DFT results

According to RPBE//rev-vdW-DF2, MoBr4(a) → MoBr3(a) + Br(a) on the Mo(110) surface with a preadsorbed silicon density of 10.7 atoms/nm² (slab area 1.12 × 10⁻¹⁴ cm² per cell) (remark: no saddle was found on the path) has a maximum energy along the proposed reaction path, relative to the adsorbed reactant of 0.12 eV and a maximum energy along the proposed reaction path, relative to the gas-phase reactant of -0.79 eV.

According to rev-vdW-DF2, CH2CHCH2-precovered Ru(0001) (2.9 CH2CHCH2 per nm²) with adsorbed H2O (slab area 1.02 × 10⁻¹⁴ cm² per cell) has a net charge of the adsorbed species by Bader analysis of -0.03 e, an adsorbate-induced work function change of -0.02 eV and a highest adsorbate normal-mode frequency (harmonic approximation) of 3525 cm-1.

According to DFT-r2SCAN, an ordered alloy with Ti substituting for 1 of 16 W atoms in W (space group Im-3m, No. 229) (uncharged W15Ti ordered cell, symmetry Pm-3m, pulled along [100] under uniaxial stress) has an elastic strain energy per atom under a tensile strain of 15% of 304.8 meV/atom, an elastic strain energy per atom under a tensile strain of 16.4% of 345.5 meV/atom, an elastic strain energy per atom under a tensile strain of 17.5% of 379.9 meV/atom, an elastic strain energy per atom under a tensile strain of 18.8% of 416.6 meV/atom and an elastic strain energy per atom under a tensile strain of 20% of 452.2 meV/atom.

At the DFT-r2SCAN level, an In atom (bonded to 6 O; 2.91 Å from the defect) at an O vacancy holding one H (charge +1; as H on metal; the missing O was bonded to 1 In and 2 Ga; nearest metals Ga at 1.6 Å, Ga at 2.8 Å, In at 2.8 Å, In at 2.9 Å and Zn at 3.2 Å) in amorphous In-Ga-Zn oxide (In:Ga:Zn = 1:2:1) (remark: not checked against measurements; a learned potential made the glass; without the cell's charged background, about 0.2 eV higher per unit of positive charge; with the core hole its sign may differ) shows an initial-state In 1s binding energy relative to the average for indium in the defect-free film of -0.18 eV and an initial-state In 1s core-level binding energy shift relative to the same atom in the defect-free structure of 0.13 eV.

According to HSE06 on r2SCAN geometries, a Ga atom (bonded to 4 O; 3.09 Å from the defect) at interstitial H (charge +1; as a hydroxyl; nearest metals Ga at 2.5 Å, Ga at 2.5 Å, Ga at 2.6 Å, Ga at 2.8 Å and Ga at 2.8 Å) in amorphous form of Ga2O3 (remark: such values missed their lab check; a learned potential made the glass) has a quadrupole interaction constant C_Q of the ⁷¹Ga nucleus of 6.7 MHz.

According to rev-vdW-DF2 on r2SCAN+rVV10 geometries, one H2O molecule in amorphous ZrSiO4 (at one cell's lowest site, centred 1.96 Å from the nearest atom of the undisturbed glass, closest contact H to O 1.60 Å) (remark: not checked against measurements; a learned potential made the glass; bonds of the glass change; for the intact gas, which may also react with the glass) has a solution energy (relative to the free gas, negative if bound) of -1.14 eV.

According to ωB97M-V/SMD//B3LYP-D4, the aqueous cleavage of the Hf-O bond of Hf(OSiH3)2(OH)-OSiH3 (a cluster model of a silicate of Hf) by H2O2 (keeping its O-O bond) (3 further explicit waters, etchant at 1 mol/L, a path on which the metal first binds the new group) (remark: this method missed its lab check; includes the metal's uptake of water; the metal may hold too few waters; forms with a further bridge, which can be much lower, were left out) has a ΔG(separated reactants → product complex) at 25 °C of -24.4 kJ/mol.

At the PBEsol on r2SCAN geometries level, Si migration by the vacancy mechanism in ZrB2 (space group P6/mmm) (on Zr's site, paired with a vacancy of Zr) (remark: not checked against measurements; may not be converged with the cell's size) shows a solute–vacancy binding energy (positive = attractive) of 0.94 eV.

At the harmonic transition-state theory on RPBE//rev-vdW-DF2 level, the reaction NiCp(NO)* → Ni(NO)* + (Cp)* on Al/Ni-terminated NiAl(110) precovered with 2.1 CH3CH(CH2)CH3 per nm² (slab area 0.94 × 10⁻¹⁴ cm² per cell) (remark: a lower path may have been missed; DFT didn't follow the whole path; may be too fast, as any rise to the separated fragments isn't counted) shows a log₁₀ of the forward rate constant kf (s⁻¹) at 200 °C of -14.4, a log₁₀ of the forward rate constant kf (s⁻¹) at 300 °C of -9.5, a log₁₀ of the forward rate constant kf (s⁻¹) at 400 °C of -6.1 and a log10(reaction probability per collision from the gas) at 300 °C, site blocking by the layer ignored of -25.4.

At the DD-RSH-CAM level, N on O's site in HfSiO4 (space group I41/amd) (remark: a further charge may be stable; this method missed its lab check) shows a lower end of the stable charge-state range of -1 e.

At the DFT-HSE06 level, a technetium atom occupying a silicon lattice site in beta-N4Si3 (charge +2, spin 1/2, about Cs symmetry, nucleus: N with 2 Si at 1.78 to 1.79 Å and 1 Tc at 1.83 Å, 1.83 Å from the atom with the most spin) shows a ¹⁴N isotropic hyperfine coupling constant of -3.89 MHz, a nitrogen-14 anisotropic hyperfine parameter (A∥ − a)/2 of 2.28 MHz, a ¹⁴N quadrupole coupling constant e²qQ/h of 0.89 MHz, a nuclear quadrupole coupling asymmetry η of 0.15, a Voronoi spin population of the atom of 0.008 electrons and a spin-up minus spin-down s occupation in the atom's PAW sphere of -0.001 electrons.

At the rev-vdW-DF2 level, the reaction Al(N(CH3)2)2(Cp)* → Al(N(CH3)2)2* + (Cp)* on Al/Cu-terminated θ-CuAl2(101) (remark: this method missed its lab check; the surface itself rearranges; the saddle has no imaginary mode on a rigid slab) shows an activation energy (Ea) relative to the adsorbed reactant state of 0.31 eV.

According to RPBE, the C54 TiSi2(001)/wurtzite AlN(000-1) (N-terminated) coincidence interface with Al at a substitutional Ti site (one solute per 0.79 nm² of interface, 4:9 surface-cell match, rotation angle 0.1°, AlN under 2.5% and 1.9% in-plane strain, a shortest, c longest) (remark: not checked against measurements; an idealized interface, with no sites tried inside the AlN) has a segregation energy at the most stable site, relative to a substitutional site in bulk TiSi2 (negative = favorable segregation) of -1.99 eV.

At the r2SCAN with HSE06 band edges level, a cobalt atom occupying a titanium lattice site in rutile O2Ti (space group P42/mnm, No. 136) (remark: not converged with the cell's size; less sure for a partly filled d or f shell; the host's gap is unsure; this method missed its lab check) shows a (3−/2−) thermodynamic transition level above the valence band edge of 3.04 eV and a (3−/2−) thermodynamic transition level below the conduction band edge of 0.34 eV.

At the rev-vdW-DF2 level, the band of the antisymmetric C-H stretch of CH3 bonded to C (mixed with the antisymmetric C-H stretch of CH3 bonded to N; 8 modes per cell) at the reacting site after the step Hf(NEtMe)4 → Hf(NEtMe)3* + NEtMe* on bare Si(100), with buckled dimers (p(2×2)) (1.2 nm² cell) (remark: not checked against measurements; the product may have lower forms) shows an infrared intensity per cell for polarization perpendicular to the surface of 31 km/mol.

According to rev-vdW-DF2, the HCOOH* → CHOH* + O* step on the (211) facet of Ir precovered with 1.6 hfac per nm² (1.82 nm² cell, hfac: hexafluoroacetylacetonate) (remark: not checked against measurements) has a ΔE of reaction with adsorbates at infinite separation of -0.11 eV.